{"compound": "orthorhombic Ga2NbHf", "space_group": "Amm2", "method": "DFT (r2SCAN)", "average QTAIM charge of Hf [e]": 1.40, "average QTAIM charge of Nb [e]": 0.73, "average QTAIM charge of Ga [e]": -1.06}